Simulation summary

[DFT-r2SCAN] Zr_Mo in a-Mo₂C, averaged over the different sites (remark: not checked against measurements; a learned potential made the glass): substitution energy (against bulk Zr and bulk Mo) = -0.48 eV
[DFT (LDA)] polar orthorhombic (Pca21) ZrO2 with Lu on 6.25% of the cation sites and compensating vacancies on 1.56% of the O sites, clamped to the polar phase's (001) plane at 0% biaxial strain, in its own lowest orientation, one quasi-random Zr30Lu2O63 cell (remark: not checked against measurements): shortest edge of the pseudocubic cell = 5.026 Å, middle edge of the pseudocubic cell = 5.054 Å, longest edge of the pseudocubic cell = 5.215 Å
[optB88-vdW//rev-vdW-DF2] CO on Cl-precovered Mo(110) (8.9 Cl/nm²), 1.12 nm² of surface per periodic cell (remark: the same calculation in rev-vdW-DF2 missed its lab check on clean surfaces): adsorption energy (negative if bound) = -0.97 eV, change in adsorption energy from the clean surface (positive if weaker) = 0.93 eV
[ωB97X-D3(BJ)] the product complex of the gas-phase ligand exchange WF6 + Ga(CH3)3 → W(CH3)F5 + Ga(CH3)2F, singlet: Ga-F distance (bond that the reaction forms) = 1.97 Å, Ga-F Mayer bond order (bond that the reaction forms) = 0.41
[harmonic transition-state theory on optB88-vdW//rev-vdW-DF2] Si₃H₈* → SiH₃SiHSiH₃* + H* on Ni/Si-terminated NiSi(111) with 1.3 iPr-amd per nm², 1.54 nm² cell, iPr-amd: N,N'-diisopropylacetamidinate (remark: the same calculation in rev-vdW-DF2 missed its lab check on clean surfaces' barriers; an adsorbed state may be short-lived; only a state on top of the layer, and a chemisorbed one may have been missed; it may split as it lands; a lower path, on which other bonds change too, may exist): log10 of the forward rate constant in s⁻¹ (200 °C) = 6.0, log10 of the forward rate constant in s⁻¹ (300 °C) = 7.0, log10 of the forward rate constant in s⁻¹ (400 °C) = 7.7
[optB88-vdW//rev-vdW-DF2] adsorbed H₂O on Me-amd-precovered (2.4 nm⁻²) Ru(10-15), 1.69 nm² cell, Me-amd: N,N'-dimethylacetamidinate (remark: the same calculation in rev-vdW-DF2 missed its lab check on clean surfaces): adsorption energy (negative if bound) = -0.65 eV
[PBEsol at r²SCAN's lattice] diamond (carbon), C–As complex (Cᵢ–As(C)), charge +2, C1 but nearly Cs symmetry, local vibrational mode: the highest of 3 found about its light atoms, mainly a stretch of C-C: harmonic wavenumber = 1828 cm-1
[binary-encounter-Bethe (BEB) theory on G0W0 levels//ωB97X-D3(BJ)] gaseous AsOF3, name: trifluorooxoarsenic (remark: not checked against measurements): total electron-impact ionization cross section at 15 eV = 0.169 Å², total electron-impact ionization cross section at 20 eV = 1.06 Å², total electron-impact ionization cross section at 30 eV = 3.35 Å², total electron-impact ionization cross section at 50 eV = 5.91 Å², total electron-impact ionization cross section at 70 eV = 6.98 Å², total electron-impact ionization cross section at 100 eV = 7.45 Å²
[HSE06 ΔSCF] Si₄O₅N₂ film on the Si(001) substrate, Si atom (bonded to 1 O at 1.62 Å, 2 N at 1.70 to 1.77 Å and 1 S at 2.12 Å; bonded to the added S; 3.6 Å into the amorphous Si4O5N2 from the interface) at an N dangling bond (backed by two Si) with S in place of the N (charge 0; 4.0 Å into the amorphous Si4O5N2 from the interface) in a stack (remark: atoms' shifts narrowly missed their lab check; one small model of the interface; the frozen core made Si's shifts 12% too large in test molecules; includes this model's interface dipole): core-level Si 2p binding-energy shift (relative to the mean line inside the Si without the defect) = 2.83 eV
[DFT-HSE06] GaN (gallium nitride), F–Be complex (Fᵢ–Be(Ga)), charge -1, spin 1/2, about Cs symmetry, nucleus: Ga with 4 N at 1.92 to 1.96 Å, 1.92 Å from the atom with the most spin, mean of 2 alike (remark: the isotropic part lacks core polarization): isotropic ⁶⁹Ga hyperfine coupling a = -51.0 MHz, axial ⁶⁹Ga hyperfine coupling b (A∥ = a + 2b) = 0.99 MHz
[r²SCAN + transition-state theory with a kT/h prefactor] O vacancy close to the Al₀.₂₅Ga₀.₇₅N(0001)/Al₂O₃ interface, 1.7 Å into the amorphous Al2O3 from interface 2, the N face, (000-1), of Al0.25Ga0.75N against Al2O3, total charge +1, reaction: H in the O vacancy → the vacancy + H on a nearby anion (remark: one path at one site in one model; a higher saddle may be missing; not checked against measurements): log10 of the zero-point-corrected forward rate per second (at 125 °C) = -30.7, log10 of the zero-point-corrected forward rate per second (at 400 °C) = -12.7
[DFT-r2SCAN] Ge (germanium) [No. 227], indium impurity on a germanium site at a pure-edge Lomer dislocation, Burgers vector 1/2⟨110⟩, line along ⟨110⟩, glide plane (001), core structure: 5/7 ring, one defect per 16.1 Å of line (remark: the crystal between the cell's cores is strongly sheared): distance from In to its nearest atom (at the core, charge -1) = 2.65 Å, Löwdin charge of In (at the core, charge -1) = 0.09 e, distance of its best site from the core's centre (charge -1) = 2.8 Å, excess Voronoi volume of its best site in the clean core (charge -1) = 22.3 %
[DD-PBE0 on HSE06 geometries] Si (silicon), N–Bi complex (Nᵢ–Bi(Si)), charge +1, spin 1/2, about Cs symmetry, nucleus: Si with 4 Si at 2.36 Å, 9.56 Å from the atom with the most spin (remark: sensitive to the k-mesh; the isotropic part lacks core polarization): isotropic ²⁹Si hyperfine coupling a = -17.0 MHz, axial ²⁹Si hyperfine coupling b (A∥ = a + 2b) = -2.07 MHz
[LAK on r²SCAN geometries] amorphous InGaZnO₄ quenched at 3 K/ps, O vacancy holding one H (charge 0; with one electron trapped on metals) (remark: not checked against measurements; a learned potential made the glass; such forms are almost never the stable ones; most sites may ionize in a larger cell; some sites aren't minima in HSE06; some sites have a separate and much higher structure than the next lower charge's): standard deviation of the whole ESR pattern from In, Ga and H hyperfine splittings (mean over 13 sites) = 213.0 mT, standard deviation of the whole ESR pattern from In, Ga and H hyperfine splittings (lowest of 13 sites) = 64.5 mT, standard deviation of the whole ESR pattern from In, Ga and H hyperfine splittings (highest of 13 sites) = 797.1 mT, scatter (1σ) of the standard deviation of the whole ESR pattern from In, Ga and H hyperfine splittings (over 13 sites) = 196.4 mT
[DFT-PBEsol] alpha-cristobalite SiO₂ (101) surface carrying 4.9 × 10¹⁴ single silanols/cm², band of the Si-O stretch of OH bonded to Ru and Si (one mode per cell) at the reacting site before the step O-Ru(EtCp)* + N2H4 → O-Ru(NHNH2)* + EtCpH (earlier: Ru(EtCp)(dmpd) binds at O-H and loses dmpd as Hdmpd; dmpd = 2,4-dimethylpentadienyl), cell covering 1.6 square nanometres (remark: such values missed their lab check in r2SCAN+rVV10; another conformer than in r2SCAN+rVV10): harmonic wavenumber = 846 cm-1
[DFT-r2SCAN] TiN (titanium nitride) [No. 225], shear plane (111), shear direction [11-2], remaining stresses zero (remark: past the first instability in r2SCAN): strain normal to the plane (at 38.5% shear strain) = 11.5 %, strain normal to the plane (at 42% shear strain) = 13.2 %, strain normal to the plane (at 45.5% shear strain) = 15.0 %, strain normal to the plane (at 49% shear strain) = 16.9 %, strain normal to the plane (at 52.5% shear strain) = 19.1 %
[PBEsol on r²SCAN geometries] sandwich of non-crystalline SiO₂ between ruthenium (0001) slabs enriched in oxygen by 1.1 atoms per nm², N on O's site (4.4 Å into the amorphous SiO2 from the electrode's outer plane; nearest its centre are N at 0.0 Å, Si at 1.7 Å and Si at 1.7 Å) in a stack (remark: atoms' shifts narrowly missed their lab check; one small model of the interface): initial-state O 1s binding-energy shift caused by the defect (one atom 3.2 Å from the defect's centre) = -0.56 eV, initial-state O 1s binding-energy shift caused by the defect (one atom 3.3 Å from the defect's centre) = -0.62 eV, initial-state Si 2p binding-energy shift caused by the defect (one atom 3.5 Å from the defect's centre) = -0.72 eV, initial-state Si 2p binding-energy shift caused by the defect (one atom 3.6 Å from the defect's centre, the lower in value of 2 sorts there) = -0.64 eV, initial-state Si 2p binding-energy shift caused by the defect (one atom 3.6 Å from the defect's centre, the higher in value of 2 sorts there) = -0.54 eV, initial-state Si 2p binding-energy shift caused by the defect (one atom 4.0 Å from the defect's centre) = -0.58 eV
[HSE06 on r²SCAN geometries] a-In–Ga–Zn–O with cation ratio In:Ga:Zn = 3:1:1, H atom (neighbours Zn at 1.75 Å (which has 3 O), In at 1.85 Å (3 O); nearest O at 2.27 and 2.63 Å) at an O vacancy with one H 2.2 Å away (charge 0; as H on metal; the missing O was bonded to 2 In and 1 Ga; the metals nearest to the vacant site are In at 1.7 Å, Ga at 1.9 Å, In at 2.9 Å, Zn at 3.2 Å and In at 3.4 Å) (remark: not checked against measurements; a learned potential made the glass; it may ionize in a larger cell; this form is never the stable one in HSE06): isotropic ¹H hyperfine coupling = 239 MHz, principal ¹H hyperfine value (smallest in size) = 235 MHz, principal ¹H hyperfine value (middle in size) = 238 MHz, principal ¹H hyperfine value (largest in size) = 245 MHz
[RPBE on r²SCAN geometries] Nb4N3 [I4/mmm], Na migration by the vacancy mechanism, on Nb's site, paired with a vacancy of Nb (remark: not checked against measurements): solute-vacancy binding energy (positive if they attract) = -0.01 eV
[RPBE on r²SCAN geometries] NbSi2 [P6222], W on Si's site, rich limits set by the pure elements or spontaneous vacancies, ignoring other compounds (remark: not checked against measurements): solution energy (Nb-rich, W from bulk W) = 1.78 eV, solution energy (Si-rich, W from bulk W) = 2.57 eV
[a collision-limit estimate on PBE0-D3(BJ)] gas-phase reaction Hf(tBu)(OMe)3 → Hf(OMe)3 + tBu (remark: not checked against measurements): log10 of an upper bound on the high-pressure rate constant in s⁻¹ (200 °C) = -7.5, log10 of an upper bound on the high-pressure rate constant in s⁻¹ (300 °C) = -2.6, log10 of an upper bound on the high-pressure rate constant in s⁻¹ (400 °C) = 0.9
[HSE06 on r²SCAN+rVV10 geometries] monoclinic Hf₀.₇₅Zr₀.₂₅O₂, space group P21/c, doped with gallium (12.5% of cation sites) and containing 3.12% compensating oxygen vacancies, fully relaxed Hf₂₁Zr₇Ga₄O₆₂ supercell, one special quasi-random structure (remark: not checked against measurements): energy relative to the polar Pca21 phase = -42.5 meV per formula unit
[PBE0-D3(BJ)/SMD//B3LYP-D4 with 12 explicit outer waters] acid–base equilibrium [Hf(C₃H₂O₄)(H₂O)₆]²⁺ ⇌ H⁺ + [Hf(C₃H₂O₄)(OH)(H₂O)₅]⁺ in aqueous medium, ligand, in any protonation state: malonate (remark: the same calculation in ωB97M-V/SMD missed its lab check; the method's mean absolute error on like measurements is 2.2 log units): pKa at 25 °C = 2.8
[optB88-vdW on rev-vdW-DF2 geometries] clean h-La₂O₃(0001) surface, ordered monolayer of the thiol C12H26S (R-SH → RS* + H*, R = dodecyl, H* on a surface anion), 2-molecule cell, 3.74 molecules/nm² (remark: this kind of calculation missed its lab check; such changes were mostly too negative; includes a rearrangement of the surface): change in work function on coating (the step in the vacuum level, with no band bending) = -0.44 eV
[LC-ωPBE-D3(BJ)/SMD//B3LYP-D4] cleavage of the Si–Br bond in the Si(SiH₃)₃–Br cluster model of halogen-etched silicon by HF₂⁻ in aqueous solution, 4 added explicit waters, c(etchant) = 1 mol/L, along the associative path (remark: this method missed its lab check; rough, as its top isn't a saddle): Gibbs energy barrier at 25 °C (largest rise from the reactants or any minimum reached first) = 24.3 kJ/mol, log10 of the Eyring rate per bond in s⁻¹ (25 °C, 1 mol/L of etchant) = 8.5
[CCSD(T)//ωB97X-D3(BJ)] the gas-phase ion-pair formation e⁻ + La(tBu)Cl2 → La(tBu)Cl⁺ (rearranged) + Cl⁻ + e⁻ (remark: not checked against measurements): thermochemical threshold energy at 0 K = 6.90 eV
[RPBE] cluster of 2 bismuth atoms on the bare (001) face of C54 TiSi₂, most stable structure found, including reactions with the surface (remark: the same calculation in r2SCAN+rVV10 missed its lab check; it reacts with the surface, and a lower structure may well be missing; the thin slab distorts; the surface is metastable, as it has a lower form): binding energy per atom against isolated adatoms (positive if bound) = -0.33 eV, binding energy per atom against free atoms (positive if bound) = 2.67 eV
[r²SCAN+rVV10] EtOH adsorbed on fluorinated wurtzite ZnO(0001), with 5.6 bridging F per nm², molecularly adsorbed at 0.92 per nm² (remark: not checked against measurements; the slab has an unscreened polarization field; a bond of the surface opens): adsorption energy (negative if bound) = -1.41 eV
[RPBE-D3//r²SCAN+rVV10] SiH2Cl2 adsorbed on bare GaP(110), coverage 0.80 per nm², intact (remark: the same calculation in r2SCAN+rVV10 missed its lab check; at best metastable, as a reacted form is lower in r2SCAN+rVV10): adsorption energy (negative if bound) = -0.41 eV
[PBEsol on HSE06 geometries] 4H-SiC [P63mc], Si on C's site next to Ti on Si's site, 4H polytype, charge +1, spin 1/2, on the quasi-cubic site of C and the quasi-cubic site of Si, about C3v symmetry, nucleus: C with 3 Si at 1.86 to 1.90 Å and 1 Ti at 1.97 Å, 3.02 Å from the atom with the most spin, mean of 3 alike: isotropic ¹³C hyperfine coupling a = 5.99 MHz, axial ¹³C hyperfine coupling b (A∥ = a + 2b) = 4.38 MHz, net spin on the atom (in its Voronoi cell) = 0.043 electrons
[ωB97X-D3(BJ)] gas-phase abstraction Cu(P(CH3)3)(acac) + Cl → Cu(P(CH2)(CH3)2)(acac) + HCl, acac: acetylacetonate: activation entropy at 298 K and 1 bar (from separated reactants, doublet path) = -125.3 J/(mol K), zero-point contribution to the activation enthalpy (from separated reactants, doublet path) = -17.2 kJ/mol
[PBE0-D3(BJ)//ωB97X-D3(BJ)] ligand-anion loss from Mn(OH)(Me-amd) by dissociative electron attachment in the gas phase, forming Me-amd⁻ and neutral Mn(OH), Me-amd: N,N'-dimethylacetamidinato (remark: not checked against measurements): thermochemical threshold energy at 0 K = 2.13 eV